Calculations on YGaN2 (P3m1) (at 3 GPa) with DFT (LDA) yield a theoretical direct gap E_g,dir of 1.202 eV.

With B3LYP, we obtain for inverse spinel Mg2TiO4 (Imma) (+1.5% biaxial strain in the (001) plane) a theoretical direct gap E_g,dir of 4.580 eV.

With HSE06+D3(BJ), we obtain for C7H5Br2NO2 (P-1) (-3% uniaxial strain along [001]) a theoretical direct gap E_g,dir of 3.841 eV and a direction-averaged hole mass m_h (harmonic mean) of 2.904 m_e.

With DFT-r2SCAN, we obtain for MgHg2Zn2S5 (C2221) a theoretical direct gap E_g,dir of 1.147 eV.